DFT results

r²SCAN predicts that V4W5Mo2 (C2/m) has a width of hyperbolic range of 0.00 eV and a mean interband ε2 from 800 to 2500 nm of 43.
r²SCAN predicts that MnRhAu2 (P4/mmm) has a field gradient Vzz (Mn) of 1.88 ×10²¹ V/m², a field gradient's asymmetry (Mn) of 0.00, a quadrupole coupling size (Mn) of 15.0 MHz, a highest NQR line (Mn) of 4.51 MHz, a field gradient Vzz (Rh) of -1.60 ×10²¹ V/m² and a field gradient's asymmetry (Rh) of 0.00.